According to PBEsol+DMFT, the (110) surface of TaRuFeAl (F-43m) (4.2 Å film) has a largest screened d-shell local moment in the paramagnetic phase of 1.043 μ_B, a highest instantaneous on-site magnetic moment of the d electrons of 2.011 μ_B and a quasiparticle mass enhancement 1/Z of 1.984.
At the PET-OMat-S (machine-learned potential) level, Mo on the vanadium site in VW (Pm-3m, No. 221) (substituted fraction x = 1/16) shows a substitutional energy of -0.10 eV.
According to HSE12s, the ordered AgTe0.5S0.5(100) surface (Cmc2_1, No. 36) (6.7 Å thick layer) (remark: doubtful: this k-mesh is coarse for a metal) has an EA of 3.97 eV.
At the PBEsol level, CoPdNi2Te6 (R3, No. 146) shows an average DOS within approximately ±0.4 eV of the Fermi level of 0.616 states/eV per atom.